DFT results

We ran HSE06 on AuIn [I41/amd] and found that its atomic volume is 20.4 Å3/atom.
We ran HSE06 on ZnGdPtGe2 [I-4m2] and found that its atomic volume is 18.2 Å3/atom.
When hexagonal SrAuP [P6₃/mmc, No. 194] is calculated with HISS, the atomic volume is 22.9 Å3/atom.
When tetragonal Mg₂Sc₂Ag₃Zn [P-4m2, No. 115] is calculated with PET-OMat-S (machine-learned potential), the atomic volume is 19.0 Å3/atom.
When rhombohedral KBrF₆ [R-3, No. 148] is calculated with PBEsol, the atomic volume is 15.5 Å3/atom.
When orthorhombic Ti₄Bi₂Sb₅As [Amm2, No. 38] is calculated with r2SCAN, the atomic volume is 21.7 Å3/atom.
We ran PET-OMat-S (machine-learned potential) on monoclinic Na₂LiCe₃S₆ [C2/m, No. 12] and found that its atomic volume is 24.2 Å3/atom.
We ran r2SCAN on orthorhombic WPd₂ [Immm, No. 71] and found that its atomic volume is 14.8 Å3/atom.